Computed values

Crystal	Space group	System	Functional	Remark	Result
thermal-mode ALD Ru on Ru(10-11) (precursor: Ru(Me-amd)2(CO)2, co-reactant: HCOOH)	-	doses: 10 Pa for 2 s then 100 Pa for 10 s, with 5 s purges, Me-amd: N,N'-dimethylacetamidinate	a mean-field microkinetic model on r²SCAN+rVV10//rev-vdW-DF2 (worse than guessing on published processes)	this model missed its lab check; the precursor already loosens a ligand as it lands; the model has no sink for the precursor's carbon, so any that stays limits growth	lower limit of the ALD temperature window (scanned from 50 to 400 °C) 375 °C
gas-phase insertion ScCp2Cl + SiF2 → Sc(SiClF2)Cp2	-	-	ωB97M-V//ωB97X-D3(BJ)	this method missed its lab check on transition metals' reaction enthalpies; the bond is only partly broken in the product	enthalpy change of the reaction at 298 K -85.1 kJ mol⁻¹; molar Gibbs energy change on reaction at 100 °C and a pressure of 1 bar -17.5 kJ mol⁻¹; molar Gibbs energy change on reaction at 200 °C and a pressure of 1 bar 1.0 kJ mol⁻¹; molar Gibbs energy change on reaction at 300 °C and a pressure of 1 bar 19.3 kJ mol⁻¹; molar Gibbs energy change on reaction at 400 °C and a pressure of 1 bar 37.5 kJ mol⁻¹
the gas-phase dissociative ionization e⁻ + P(NEtMe)2(OH) → P(NEtMe)(OH) + NEtMe⁺ (rearranged) + 2 e⁻	-	-	PBE0-D3(BJ)//ωB97X-D3(BJ)	not checked against measurements	thermodynamic threshold (T = 0 K) 8.17 eV
TiO2 (titanium dioxide)	No. 136	rutile-type structure, in tension along [110], other stresses relaxed	r²SCAN	past the first instability in r2SCAN	stiffness of the softest long-wavelength acoustic mode at a tensile strain of 1% 46.6 GPa; stiffness of the softest long-wavelength acoustic mode at a tensile strain of 2.5% 46.4 GPa; stiffness of the softest long-wavelength acoustic mode at a tensile strain of 5% 44.9 GPa; stiffness of the softest long-wavelength acoustic mode at a tensile strain of 7.5% 42.3 GPa; stiffness of the softest long-wavelength acoustic mode at a tensile strain of 12.5% 36.9 GPa